Calculated properties

When Cd6MgS7 in R3m is calculated with DFT-HSE06, the density is 4.360 g/cm^3, the mean nearest-neighbour distance is 2.526 angstrom, the lattice parameter along the a axis is 4.147 angstrom, the lattice parameter c is 70.83 angstrom and the Cd-site bond length averaged over the 4 nearest neighbours is 2.546 angstrom. When Ta2AlC MAX phase in P63/mmc is calculated with DFT-HSE06, the cell volume per atom is 14 A^3/atom. We ran DFT (LDA) on Cd3HgS4 in Pmm2 (remark: doubtful: it includes the strain energy of another functional's geometry) and found that its enthalpy of formation is -0.6 eV per atom. We ran DFT-r2SCAN on Ir8S7Te5 in P1 and found that its distance from tellurium to the furthest atom in its first coordination sphere is 2.652 angstrom. We ran SevenNet-0 (machine-learned potential) on CuIn2PSe2 in I-4m2 and found that its C44 is 25.02 GPa, its νH is 0.325, its longitudinal wave speed cL in a polycrystal is 3.951 km/s, its polycrystalline transverse sound velocity is 2.011 km/s and its Debye temperature (elastic) is 227.4 K. When AlBiO3 in C2/m is calculated with N12, the electron band mass is 0.77 m0. We ran M06-SX on As2LaLi3 in P-3m1 and found that its threshold energy for strong absorption (10 per micrometer) is 1.732 eV, its R(589 nm) is 35.05 %, its index of refraction at 589 nm is 3.676, its extinction coefficient k at 589 nm is 0.881, its index of refraction at 193 nm is 1.753 and its extinction coefficient k at 193 nm is 2.339. When RuV7 in I4/mmm is calculated with DFT-r2SCAN, the density is 7.217 g/cm^3, the mean nearest-neighbour distance is 2.551 angstrom, the lattice parameter along the a axis is 4.211 angstrom, the lattice parameter c is 11.88 angstrom and the Ru-site bond length averaged over the 8 nearest neighbours is 2.576 angstrom.